Simulation summary

compound & symmetry & system & functional & result \\
\hline
Pd$_8$La$_2$Sb & Amm2 & 121Sb Mössbauer spectrum & r2SCAN & isomer shift against InSb (Sb) 2.04 mm/s; quadrupole coupling (Sb) -2.48 mm/s; field gradient Vzz (Sb) 5.65 ×10²¹ V/m²; field gradient's asymmetry (Sb) 0.72 \\
Ga$_3$CuTi$_3$ & C2/m & - & r2SCAN & mean Bader basin volume (Ti) 12.2 Å³; mean Bader basin volume (Cu) 15.6 Å³; mean Bader basin volume (Ga) 18.5 Å³ \\
ZnZr2F11 & C2/c & - & r2SCAN & energy above hull 80 meV/atom; cohesive energy 4.98 eV/atom; density 3.99 g/cm³ \\
NiF$_3$ (nickel trifluoride) & C2/m & - & r²SCAN+U+rVV10 shifted to the HSE06 gap & onset of direct absorption at 1 per μm 3.13 eV; calculated onset above band gap 0.07 eV; onset of direct absorption at 10 per μm 3.97 eV; direct absorption at 589 nm 0.00 per μm; efficiency of an ideal solar cell 0.5 μm thick by direct absorption 2.7 % \\